Simulation summary

| formula | space group | theory | result |
|---|---|---|---|
| Ca2Ni3Cu | R-3m, rhombohedral | r²SCAN | energy of formation -0.11 eV per atom |
| Na3Th2PuN6 | C2/m, monoclinic | r²SCAN | energy above hull 59 meV/atom; cohesive energy 4.95 eV/atom; density 7.49 g/cm³; formation energy with spin-orbit coupling -1.077 eV/atom |
| VSbTe4 | C2/m, monoclinic | r2SCAN+rVV10 | bulk modulus 31 GPa |
| Rb5Br4F | I4, tetragonal | r2SCAN+rVV10 | distance to the next valence band 0.00 eV |